Computed values

Formula	System	Method	Remark	CBM weight on layer 3 from the bottom [%]	CBM weight on layer 4 from the bottom [%]	CBM weight on layer 5 from the bottom [%]	CBM weight on layer 6 from the bottom [%]	CBM weight on layer 7 from the bottom [%]	CBM weight on layer 8 from the bottom [%]
8-layer WSe2 nanosheet with atomic planes ordered AbA BcB CaC AbA BcB CaC AbA BcB from bottom to top	stacking notation starts at the bottom, capitals mark anions	rev-vdW-DF2 with spin-orbit coupling	not checked against measurements	24	9	2	0.00	0.00	0.00
8-layer WS2 nanosheet with atomic planes ordered AbA BcB CaC AbA BcB CaC AbA BcB from bottom to top	stacking notation starts at the bottom, capitals mark anions	rev-vdW-DF2 with spin-orbit coupling	not checked against measurements	21	7	2	0.00	0.00	0.00